First-principles data

Within HSE06, Ba3Sc2TaO9 (P-3m1) is found to have a theoretical energy gap for one spin direction of 5.19 eV.